| Formula | Space group | System | Theory | Remark | Result |
|---|---|---|---|---|---|
| TiN | Fm-3m | free-standing [110] nanowire (d = 1.84 nm), wire stoichiometry Ti₄₂N₄₂, 84 atoms in the 1D unit cell | r2SCAN | - | N_broken/N_bulk for bonds no longer than 2.54 Å in the ideal cut 11 %; proportion of under-coordinated atoms in the unrelaxed, as-cut geometry 33 % |
| GaSb | F-43m | Ga primary knock-on atom (PKA), struck atom bonded to 4 Sb, 8.29 eV transferred, single event, 144 atoms per cell, 0 K, initial momentum ~3° off [110] and 38° off the direction to a bonded atom, Ga lying 4.3 Å downrange at a lateral offset of 0.2 Å | PBEsol on r2SCAN geometries | not checked against measurements | total formation energy of the relaxed residual defects 3.16 eV |